Simulation summary

We ran DFT (PBEsol) on PtCo4Ni3 (P3m1) and found that its near-Fermi-level density of states (DOS, window half-width ≈ 0.2 eV) is 1.208 states/eV per atom, its spin polarisation in the vicinity of the Fermi level is -70.30 %, its G_Hill is 107.2 GPa, its Hill-averaged Young's modulus is 279.7 GPa, its single-crystal elastic constant C11 is 416.4 GPa and its single-crystal elastic constant C12 is 179.8 GPa.